Simulation summary

r2SCAN+rVV10 gives the band of the Si-O stretch of OH bonded to Si (3 modes per cell) at the reacting site after the step O-HfCl3* + MeNH2 → O-HfCl2(NHMe)* + HCl (earlier: HfCl4 binds at O-H and loses Cl as HCl) on α-cristobalite SiO2(101) with 4.9 single silanols per nm² (1.6 nm² cell) (remark: such values missed their lab check in r2SCAN+rVV10; the product may have lower forms) a lowest harmonic normal-mode frequency within the band of 943 cm^-1 and a maximum harmonic wavenumber among the band's modes of 979 cm^-1.
PBEsol on r2SCAN geometries predicts that Mn migration by the vacancy mechanism in TaN [P-62m] (on Ta's site, paired with a vacancy of Ta) (remark: not checked against measurements; may not be converged with the cell's size) has a solute–vacancy binding enthalpy at 0 K (positive when the pair is bound) of -0.31 eV.
RPBE//rev-vdW-DF2 predicts that dissociation of adsorbed SiH₂I₂ into SiH₂I* and I* on the Ru/Si-terminated (110) surface of CsCl-type RuSi at an O precoverage of 12.3 nm⁻² (0.97 nm² cell) (remark: the surface itself rearranges; the layer rearranges into a lower form than its reference; it may split as it lands; the layer has a lower arrangement that the search missed; counts from the reactant's rearranged layer; the search may have missed a lower arrangement of the layer; may include a further rebuilding of the surface; the reactant is unbound in this method, so this means little) has an activation energy (E_a) relative to the adsorbed reactant state of 2.04 eV.
r2SCAN-D4//ωB97X-D3(BJ) gives the gas-phase formation of Nb(CH₃)₂Cl₂I and CH₄ from Nb(CH₃)₃Cl₂ and HI by protonolysis (remark: the same calculation in ωB97M-V missed its lab check on transition metals' reaction enthalpies) a ΔH_rxn at 298 K of -145.3 kJ/mol.